DFT results

Compound, System, Method, Lattice constant a [Å], Height between the outermost atoms [Å], Mean distance from the doped site to its 3 nearest neighbours [Å], Change in area per atom [%]
GeS, "In substituting for Ge in a sheet, 1 in 16", r2SCAN, 3.487, 1.483, 2.519, 1.769